{"compound": "rhombohedral Sb(0001) surface", "space_group": "R-3m", "system": "thickness t = 14.7 Å", "method": "PBEsol", "work function φ [eV]": 4.33, "expt.": "Sb (rhombohedral, R-3m): work function = 4.55 eV"}